Calculated properties

## a-InGaZnO₄ obtained at a quenching rate of 270 K ps⁻¹, O atom (bonded to 1 In and 2 Ga at 1.86 to 2.14 Å), sample 2, generated by quenching, no defect introduced
LAK on r²SCAN geometries results
remark: such values missed their lab check; a learned potential made the glass
nuclear quadrupole coupling constant C_Q of ¹⁷O: 4.90 MHz